When In on H-terminated diamond(001) is calculated with r2SCAN with HSE06 band edges (remark: this method failed its lab check), the n-type barrier height is 4.89 eV and the p-type barrier height is 0.41 eV.

We ran r2SCAN+rVV10 with HSE06 band edges on Fd-3m LiGa(111) on R-3m CaUO4(01-12) (remark: this method failed a lab check: a barrier's change between two metals on one substrate) and found that its n-type barrier height is 0.47 eV and its p-type barrier height is 3.11 eV.

We ran r2SCAN+rVV10 with HSE06 band edges on RuAl(110) on MgF2(100) (rutile structure) and found that its n-type barrier height is 2.85 eV.

When Ag(001) on La2SiO5(−101) (X1 oxyorthosilicate structure) is calculated with r2SCAN+rVV10 with HSE06 band edges, the n-type barrier height is 2.61 eV.

We ran r2SCAN+rVV10 with HSE06 band edges on Co<sub>2</sub>MnSn(110) [Fm-3m]/InAs(110) [F-43m] (remark: this method failed a lab check: a barrier's change between two metals on one substrate) and found that its n-type barrier height is -0.64 eV and its p-type barrier height is 0.93 eV.

When the Zr<sub>2</sub>Ni/AlGaN<sub>2</sub>(0001) metal-semiconductor junction is calculated with r2SCAN with HSE06 band edges (remark: this method failed its lab check), the n-type barrier height is 0.54 eV and the p-type barrier height is 3.65 eV.

We ran r2SCAN+rVV10 with HSE06 band edges on Co<sub>2</sub>FeGa(111) [Fm-3m]/SrMg<sub>2</sub>Sb<sub>2</sub>(0001) [P-3m1] (remark: this method failed a lab check: a barrier's change between two metals on one substrate) and found that its n-type barrier height is 0.44 eV and its p-type barrier height is 0.86 eV.

When the RhBi<sub>2</sub>/Si(001) metal-semiconductor junction is calculated with r2SCAN with HSE06 band edges (remark: this method failed its lab check), the n-type barrier height is 0.66 eV and the p-type barrier height is 0.46 eV.

We ran r2SCAN+rVV10 with HSE06 band edges on Rh(110) [Fm-3m]/MgTe(11-20) [P6<sub>3</sub>mc] (remark: this method failed a lab check: a barrier's change between two metals on one substrate) and found that its n-type barrier height is 1.33 eV and its p-type barrier height is 1.79 eV.

We ran r2SCAN+rVV10 with HSE06 band edges on VH<sub>2</sub>(111) [Fm-3m]/Y<sub>2</sub>MoO<sub>6</sub>(110) [C2/c] (remark: this method failed a lab check: a barrier's change between two metals on one substrate) and found that its n-type barrier height is 0.35 eV and its p-type barrier height is 2.98 eV.

We ran r2SCAN+rVV10 with HSE06 band edges on ML PtS<sub>2</sub> on a Cr(110) electrode (remark: this method failed a lab check: a barrier's change between two contacts, against spectra) and found that its n-type barrier height is 1.381 eV and its p-type barrier height is 1.269 eV.

When the Lu<sub>3</sub>Si<sub>5</sub>/3C-SiC(001) metal-semiconductor junction is calculated with r2SCAN with HSE06 band edges (remark: this method failed its lab check), the n-type barrier height is 0.19 eV and the p-type barrier height is 2.03 eV.

When MgCu<sub>2</sub>(100) [Fd-3m]/MnF<sub>2</sub>(100) [P4<sub>2</sub>/mnm] is calculated with r2SCAN+rVV10 with HSE06 band edges (remark: this method failed a lab check: a barrier's change between two metals on one substrate), the n-type barrier height is 2.37 eV and the p-type barrier height is 2.45 eV.

We ran r2SCAN+rVV10 with HSE06 band edges on Re(10-11) [P6<sub>3</sub>/mmc]/SeO<sub>2</sub>(100) [P4<sub>2</sub>/mbc] (remark: this method failed a lab check: a barrier's change between two metals on one substrate) and found that its n-type barrier height is 1.98 eV and its p-type barrier height is 3.03 eV.

When I4/mmm Pt2Si(100) on P21/c ZrO2(111) is calculated with r2SCAN+rVV10 with HSE06 band edges (remark: this method failed a lab check: a barrier's change between two metals on one substrate), the n-type barrier height is 1.53 eV and the p-type barrier height is 3.67 eV.

We ran r2SCAN+rVV10 with HSE06 band edges on monolayer phosphorene on Zn(0001) (remark: this method failed a lab check: a barrier's change between two contacts, against spectra) and found that its n-type barrier height is 0.324 eV and its p-type barrier height is 1.193 eV.

When WN(0001) [P-6m2]/Al<sub>4</sub>C<sub>3</sub>(0001) [R-3m] is calculated with r2SCAN+rVV10 with HSE06 band edges (remark: this method failed a lab check: a barrier's change between two metals on one substrate), the n-type barrier height is 0.50 eV and the p-type barrier height is 1.64 eV.

When the MoRh<sub>3</sub>/GaN(0001) metal-semiconductor junction is calculated with r2SCAN with HSE06 band edges (remark: this method failed its lab check), the n-type barrier height is 1.56 eV and the p-type barrier height is 1.60 eV.

We ran r2SCAN with hybrid band edges on the 4H-SiC/a-Ti<sub>0.6</sub>Sc<sub>0.4</sub>O<sub>1.8</sub> interface (remark: a learned potential made the glass; this method failed a lab check: barrier for electrons) and found that its electron injection barrier is -0.23 eV.

When Mo<sub>3</sub>Ge(111) [Pm-3n]/Y<sub>2</sub>SiO<sub>5</sub>(10-1) [C2/c] is calculated with r2SCAN+rVV10 with HSE06 band edges (remark: this method failed a lab check: a barrier's change between two metals on one substrate), the n-type barrier height is 2.38 eV and the p-type barrier height is 4.18 eV.

When Cr(110) on CaWO4(001) (scheelite structure) is calculated with r2SCAN+rVV10 with HSE06 band edges, the n-type barrier height is 1.15 eV.

When YIn3 on AlGaN2(0001) is calculated with r2SCAN with HSE06 band edges (remark: this method failed its lab check), the n-type barrier height is 2.19 eV and the p-type barrier height is 1.99 eV.

When ZrN(100) [Fm-3m]/HfO<sub>2</sub>(11-1) [P2<sub>1</sub>/c] is calculated with r2SCAN+rVV10 with HSE06 band edges (remark: this method failed a lab check: a barrier's change between two metals on one substrate), the n-type barrier height is 0.70 eV and the p-type barrier height is 4.96 eV.

We ran r2SCAN+rVV10 with HSE06 band edges on NiSi<sub>2</sub>(110) [Fm-3m]/Ca<sub>3</sub>AsN(100) [Pnma] (remark: this method failed a lab check: a barrier's change between two metals on one substrate) and found that its n-type barrier height is 1.66 eV and its p-type barrier height is -0.03 eV.